First-principles data

r²SCAN molecular dynamics gives the recoil ejection of Si from the surface of rearranged form of bare β-Si3N4(0001) (kick along the outward normal to the Si atom, which has 4 Si-N bonds to the surface and lies 0.61 Å below the highest atom, 1.50 nm² cell at 0 K, one trajectory after a recoil of 19.68 eV) a restoring force F acting on the recoiling Si atom at 4.74 fs of 7.48 eV/Å, a restoring force F acting on the recoiling Si atom at 9.93 fs of 4.06 eV/Å, a restoring force F acting on the recoiling Si atom at 14.57 fs of 2.81 eV/Å, a restoring force F acting on the recoiling Si atom at 20.62 fs of 5.23 eV/Å, a restoring force F acting on the recoiling Si atom at 27.5 fs of 4.77 eV/Å and a restoring force F acting on the recoiling Si atom at 34.11 fs of 3.30 eV/Å.